lakargiite (calcium zirconate) was studied in HSE, where its high-frequency relative permittivity equals 4.00, its min. optical phonon freq. (Γ point) equals 89 cm^-1, its highest zone-centre vibrational frequency including the LO shift equals 782 cm^-1 and its mean polar phonon frequency equals 133 cm^-1. Within r²SCAN, YIr₄Cd in F4̄3m, No. 216 is found to have a volumetric mass density of 15.50 g/cm3, an E_coh of 6.03 eV per atom and a N(EF) of 1.00 per eV per atom. Within r2SCAN+rVV10, Cs3Ni2P2 in C2/m is found to have a volumetric mass density of 4.90 g/cm3, an E_coh of 3.20 eV per atom and a N(EF) of 0.382 per eV per atom. Within r²SCAN, Ca₃YTe₄ in Pm3̄m, No. 221 (wavelength: 633, thickness: 10) is found to have a minimum plasma frequency over polarization directions of 3.27 eV, a spectral width of the transparent region above the lowest plasmon frequency of 1.72 eV, a 633 nm reflectivity of 11 %, a −ε1/ε2 at 633 nm of 0.00, a color coordinate L* of 46 and an a* of -2. Within r²SCAN, CdMo₃S₄ in P1, No. 1 is found to have a net magnetic moment μ of 0.00 μB/atom. AlSbI₅ in C2/m, No. 12 was studied in r2SCAN+D4, where its position of the highest-frequency Sb-121 NQR line equals 149.0 MHz. HfZr2I2Br4 in Cm was studied in rev-vdW-DF2, where its mean atomic volume equals 26.8 A^3/atom. double perovskite Ba₂MgTeO₆ was studied in r2SCAN+rVV10, where its net magnetic moment μ equals 0.00 μB/atom.